{"compound": "OsSi", "space_group": "Pm3̄m", "system": "Os interstitial (Osᵢ), Os-Os dumbbell on Os's site, oriented about ⟨01-1⟩", "method": "PBEsol + dilute-defect thermodynamics", "remark": "not checked against measurements; uses lower magnetic states in which it wasn't relaxed", "effective (Arrhenius) formation energy at 300 °C (stoichiometric crystal) [eV]": 8.60, "effective (Arrhenius) formation energy at 300 °C (0.2 at.% excess Os) [eV]": 7.41, "effective (Arrhenius) formation energy at 300 °C (0.2 at.% excess Si) [eV]": 9.79}